First-principles data

[r²SCAN+rVV10] clean (110) facet of W, H2O adsorbed on a full inhibitor layer of chlorotrimethylsilane (bound by SiMe3Cl → SiC3H9* + Cl*; 2.0 per nm²), 1.48 nm² surface unit cell (remark: includes a rearrangement of the surface): shortest oxygen–tungsten distance, from the molecule to the surface = 2.30 Å, shortest hydrogen–chlorine distance, from the molecule to the surface = 2.07 Å, Bader net charge of the adsorbate = -0.02 e